Simulation summary

With PBEsol on HSE06 geometries, we obtain for a Si vacancy (charge +1; spin moment 1 μB; 1.0 Å into the Si from the interface; nearest its centre are O at 1.6 Å, O at 1.7 Å and Si at 1.8 Å) in a stack of SiO2 on Si(110) (remark: atoms' shifts narrowly missed their lab check; one small model of the interface; atoms move off their sites) an initial-state Si 2p XPS shift produced by the defect at a single atomic site 3.9 Å from its center of 0.24 eV, an initial-state Si 2p XPS shift produced by the defect at a single atomic site 4.0 Å from its center of 0.12 eV, a defect-induced O 1s XPS binding energy shift in the initial-state approximation for the one atom of the lower-valued of 2 types located 4.1 Å from the center of the defect of 0.24 eV and a defect-induced initial-state O 1s binding-energy shift for one atom 4.1 Å from the defect center (higher-valued of 2 site types at that distance) of 0.30 eV.